Computed values

Within HISS, the (110) surface plane of NbWMo2 (No. 216) (6.7 Å film) is found to have a work function of 4.77 eV.

Within DFT (r2SCAN), the (100) surface plane of W3Al8 (No. 12) (8.9 Å film) is found to have a density of states within about 0.2 eV of the Fermi level of 0.544 states/eV per atom.

Within PET-OMat-S (machine-learned potential), a Sb dopant on a Te site (site 1 of 2) in Zn3SSeTe (No. 6) (1 in 4) is found to have a substitution energy of 1.45 eV.

Within hybrid DFT (HSE06), the (10-10) surface plane of Ti2PtAl3 (No. 194) (4.5 Å film) (remark: doubtful: it includes the strain energy of another functional's geometry) is found to have a surface energy of 1.72 J/m2.

Within DFT (PBEsol), CuAl2-type iron distannide (remark: not the ground state) is found to have a density of states within about 0.4 eV of the Fermi level of 0.622 states/eV per atom, a spin polarisation near the Fermi level of -32.73 % and a largest spin moment on one atom of 1.598 μB. Experiment gives it an ordered moment of 1.6 μB (tetragonal, for Fe, neutron diffraction).

Within MACE-MPA-0 (machine-learned potential), the (110) surface of Co3Pt4Cu (P4/mmm) (7.6 Å film) is found to have a surface energy of 1.96 J/m2.

Within rVV10, Cl substituting for S (site 1 of 5) in Sn3PtS5Se3 (Pm) (1 in 10) is found to have a substitution energy of -0.58 eV.

A neutral Zr-site vacancy (14-fold site) in Zr5AgIn3 (No. 193) (36-atom cell, from the pure elements) was studied in r2SCAN+SOC, where its defect formation energy equals 2.52 eV.

The (11-20) surface plane of RbFeO6I (No. 149) (5.0 Å film) was studied in r2SCAN+rVV10, where its electron affinity equals 5.60 eV.

LaRu2Sb2 (No. 129) was studied in optB88-vdW, where its density of states within about 0.4 eV of the Fermi level equals 0.664 states/eV per atom.

Within DFT (PBEsol), In2TiF6 (No. 12) is found to have a volume of 17.4 Å³/atom.

Within DFT (LDA), the (110) surface plane of Tl4ZrTe4 (No. 12) (8.1 Å film) (remark: doubtful: it includes the strain energy of another functional's geometry) is found to have a surface energy of 0.40 J/m2.

A sheet of AgCoCl3 (Cmc21) (2 layers) was studied in HSE06+D3 (remark: not the ground state), where its calculated band gap equals 3.38 eV.

Within DFT (PBEsol), the (10-10) surface of Au5In2Sb2 (P-3m1) (14.2 Å film) is found to have a density of states within about 0.2 eV of the Fermi level of 0.389 states/eV per atom.

Within DFT (r2SCAN), the (110) surface plane of NiCuZnAl (No. 99) (6.1 Å film) (remark: doubtful) is found to have a density of states within about 0.2 eV of the Fermi level of 0.361 states/eV per atom.

Within DFT (r2SCAN), a Cl dopant on an O site (site 1 of 4) in strontium stannate (No. 20) (1 in 24) is found to have a substitution energy of 3.68 eV.

Neutral antisite Al on the Ga sublattice in SrGa2Al6 (No. 123) (36-atom cell) was studied in DFT (LDA), where its density of states within about 0.4 eV of the Fermi level equals 0.420 states/eV per atom.

Within DFT (PBEsol), neutral antisite In on the P sublattice (site 4 of 7) in InGa6P7 (No. 160) (42-atom cell) (remark: doubtful: the moment doesn't fit the electron count, so bands are partly filled on this k-mesh) is found to have a net spin moment of the cell of 0.889 μB and a largest spin moment on one atom of 0.095 μB.

Within r2SCAN+rVV10, Bi substituting for Se in Ni3Se4O10Cl2 (C2/m) (1 in 8) (remark: not the ground state; doubtful: it includes the strain energy of another functional's geometry) is found to have a substitution energy of 0.32 eV.

Within DFT (LDA), a 2D sheet of LiYI4 (No. 10) (2 layers) is found to have an electron affinity of 4.42 eV.

Within r2SCAN0, VIn7Se8 (No. 8) (far pair) (remark: doubtful: it includes the strain energy of another functional's geometry) is found to have an interaction energy of the pair (negative for attraction) of -0.046 eV.

Within SevenNet-0 (machine-learned potential), potassium phosphide (No. 194) is found to have a highest zone-centre vibration of the computed cell of 144.4 cm⁻¹.

A (001) film of Ca8Mg2Rh (about 13 Å thick (on the ordered crystal's own axes), with Sr for the outermost Ca) was studied in hybrid DFT (HSE06), where its calculated band gap equals 0.00 eV.

Within GAM, the (010) surface plane of SrYAuSe3 (No. 11) (10.2 Å film) is found to have an electron affinity of 3.85 eV.